Compound & Symmetry & Case & Method & Result \\
\hline
CaPdAgGa & R3m & - & LDA & theoretical E$_{gap}$ 0.00 eV \\
trigonal HfSn$_{3}$S$_{3}$Se$_{5}$ & P3m1 & ε_[11$\bar{2}$0] = +1%, uniaxial & rVV10 & frequency of the lowest Γ-point optical mode (negative values denote imaginary frequencies) 14.55 cm-1 \\
2H-YCuO$_{2}$ & P6$_{3}$/mmc & biaxial ε$_{∥}$ = +0.5%, (0001) plane & TM & E(ε) − E(0) 0.246 meV atom⁻¹; average in-plane stress (σ$_{xx}$ + σ$_{yy}$)/2 (tensile > 0) 0.880 GPa \\
rock-salt ScSe & Fm-3m & +1% biaxial strain in the (001) plane & MACE-MPA-0 (machine-learned potential) & E(ε) − E(0) 2.405 meV atom⁻¹; average in-plane stress (σ$_{xx}$ + σ$_{yy}$)/2 (tensile > 0) 1.827 GPa \\
monoclinic BaCuBSe$_{3}$ & C2/m & - & DD-r2SCANH & theoretical lowest direct band-gap energy E$_{dir}$ 2.201 eV \\
2H-TaSe$_{2}$ & P6$_{3}$/mmc & - & rev-vdW-DF2 & DOS near E$_{F}$ (about ±0.2 eV) 0.836 states/eV per atom \\
BaLaH5 & C2/c & - & mTASK & theoretical E$_{gap}$ 4.73 eV \\
rhombohedral ordered Ge$_{0.1}$Sn$_{0.9}$ & R3m & biaxial ε$_{∥}$ = -1.5%, (0001) plane & r2SCAN & a 4.519 Å; cell parameter along the c axis 56.54 Å; density 5.684 g/cm^3; mean distance to the closest neighbouring atom 2.764 Å; d$_{min}$(Ge–first shell) 2.659 Å; first-shell Ge bond distance (max.) 2.728 Å \\
tetragonal TiVNi$_{2}$Si$_{4}$ & P4/mmm & - & HSE06 & average volume per atom 12.1 Å^3/atom \\
tetragonal ZrRu$_{4}$Si$_{3}$ & P4/mmm & - & HSE06 & average volume per atom 13.3 Å^3/atom \\
BaAuSi2P3 & P21/m & - & HSE06 & mean bond length at the Ba site for 7-fold coordination 3.352 Å \\
tetragonal HfAuAg & I4mm & - & PBEsol & theoretical E$_{gap}$ 0.00 eV \\